First-principles data

* chalcopyrite CdSiSb2(1 1 0) surface, 9.0 Å thick film: hybrid DFT (HSE06) mean distance to the nearest neighbour 2.614 Å, distance between the film's outermost nuclei 7.861 Å, shortest distance between two atoms 2.475 Å
* alpha-UOF4: HSEsol calculated widest gap near the Fermi level 4.964 eV, calculated gap between filled and empty levels 4.964 eV